A surface Cu atom (bonded to 9 Cu, and to Cl of the adsorbate; level with the adsorbate-free surface's top heavy atom; one of 3 alike) beside reacted ClF (split into F (on Cu) and Cl (on Cu)) on pristine Cu(111) (at a coverage of 1.14/nm²) was studied in r²SCAN+rVV10 (remark: other products may be lower), where its shortest bond length Cu-Cu equals 2.48 Å, its longest bond length Cu-Cu equals 2.57 Å and its bond length Cu-Cl (to the adsorbate) equals 2.39 Å.